{"formula": "WCrF6", "sg": "Fm-3m", "xc": "r²SCAN+U", "E_f [eV per atom]": -2.74}